First-principles data

Calculations on H₂InN (P3m1) with HSE06+D3(BJ) yield a theoretical smallest direct gap of 3.110 eV.